Computed values

When Ba2ZnSe3 (space group Pnma) is calculated with r²SCAN+rVV10, the formation energy is -1.89 eV per atom.